DFT results

Q: What does r2SCAN give for the hydrogen–nitrogen complex (H_i–N_i) in monoclinic hafnium oxide (net spin 1 μB at charge -1 and 0 μB at charge -2, in a metastable form at charge -2) (remark: one charge is never the lowest (negative U); the same atoms are lower as another defect; the host also self-traps holes; such energies were too low in their lab check)?
A: The vertical photoluminescence energy for hole capture at charge -2 is 0.74 eV and the vertical hole photoionization energy of the defect in charge state -1 is 3.75 eV.